We ran DFT-PBEsol on Ni9Fe2Mn in P-3m1, trigonal and found that its a-axis lattice constant is 4.943 Å, its c-axis length is 6.056 Å, its density is 9.005 g/cm³, its mean nearest-neighbour (NN) spacing is 2.461 Å, its minimum first-shell distance around Fe is 2.463 Å and its maximum distance from Fe to its first-shell neighbors is 2.472 Å.

When Ir2CoSi6 in P-3m1, trigonal is calculated with DFT-PBE, the a-axis lattice constant is 3.960 Å, the c-axis length is 9.790 Å, the density is 7.644 g/cm³, the mean nearest-neighbour (NN) spacing is 2.388 Å, the minimum first-shell distance around Si is 2.293 Å and the maximum distance from Si to its first-shell neighbors is 2.917 Å.